## Ce3NaGeS7 in P63, at 300 K
r²SCAN results
median MFP of heat-carrying phonons: 42 nm
κ-weighted median phonon speed: 2.6 km s⁻¹
median phonon lifetime (heat-carrying modes): 13 ps

## PdCs2I2Br4 in I4/mmm, at 300 K
r²SCAN+rVV10 results
median MFP of heat-carrying phonons: 4.6 nm
κ-weighted median phonon speed: 1.4 km s⁻¹
median phonon lifetime (heat-carrying modes): 3.2 ps

## VZrO4 in C2/m, at 600 K
r²SCAN+U results
median MFP of heat-carrying phonons: 12 nm
κ-weighted median phonon speed: 3.2 km s⁻¹
median phonon lifetime (heat-carrying modes): 2.9 ps

## Fe2Se3S in Pm, at 600 K
r²SCAN results
median MFP of heat-carrying phonons: 23 nm
κ-weighted median phonon speed: 3.3 km s⁻¹
median phonon lifetime (heat-carrying modes): 6.9 ps